Calculated properties

monoclinic As3BiCd2Ge2 [C2, monoclinic] / PET-MAD-S 1.6 (machine-learned potential) / compression modulus 54 GPa
monoclinic HfNbO7Si2 [C2, monoclinic] / CHGNet 0.3.0 (machine-learned potential) (remark: doubtful: it relaxed to a cell whose proportions differ from the given one's by over 8%) / compression modulus 117 GPa
trigonal BiLaO6Rh [P312, trigonal] / GGA-PBEsol / compression modulus 130 GPa
hexagonal BeKSb [P63/mmc, hexagonal] / PET-OMat-S (machine-learned potential) / compression modulus 32 GPa
tetragonal SSe3Sr4 [P4/mmm, tetragonal] / GGA-PBEsol / compression modulus 47 GPa
monoclinic F2Li2O6SeTe [Cm, monoclinic] / SevenNet-l3i5+D3(BJ) (machine-learned potential) / compression modulus 21 GPa
tetragonal AlO6Sr2Ta [I4/m, tetragonal] / HSE06 hybrid DFT / compression modulus 187 GPa
monoclinic Ga2InN6Sc2Y [Cm, monoclinic] / HSE06 hybrid DFT / compression modulus 141 GPa
Ca2PdZn2 [Immm] / PET-OMat-S (machine-learned potential) / compression modulus 49 GPa
ZrAuAg4 [P6/mmm] / SevenNet-l3i5 (machine-learned potential) / compression modulus 90 GPa
rhombohedral Al2Ga4InSb7 [R3m, rhombohedral] / GGA-PBEsol / compression modulus 50 GPa
trigonal As2Be2LiNa [P-3m1, trigonal] / PET-OMat-S (machine-learned potential) / compression modulus 45 GPa
hexagonal AsBaCu [P63/mmc, hexagonal] / GGA-PBEsol / compression modulus 60 GPa
SrBa3S4 [P4/mmm] / GGA-PBEsol / compression modulus 48 GPa
hexagonal GaPtTa [P63/mmc, hexagonal] / HSE06 hybrid DFT / compression modulus 217 GPa
In3Al3P5As [Cm] / GGA-PBEsol / compression modulus 74 GPa
tetragonal Au3CaY2 [P4/mmm, tetragonal] / PET-MAD-S 1.6 (machine-learned potential) / compression modulus 63 GPa
cubic Cu4SnZn [F-43m, cubic] / GGA-PBEsol / compression modulus 127 GPa
Rb2AgTlI4 [P2/m] / GGA-PBEsol / compression modulus 14 GPa
monoclinic Cu2O4PbZn [C2/m, monoclinic] / PET-MAD-S 1.6 (machine-learned potential) / compression modulus 121 GPa
triclinic Br2Cs2I4InSc [P-1, triclinic] / GGA-PBEsol / compression modulus 15 GPa
tetragonal CdN4Zr3 [I4/mmm, tetragonal] / GGA-PBEsol / compression modulus 237 GPa
tetragonal CuHg2InTe4 [I-42m, tetragonal] / r2SCAN meta-GGA / compression modulus 44 GPa
Cs2KInBr4 [P2/m] / GGA-PBEsol / compression modulus 15 GPa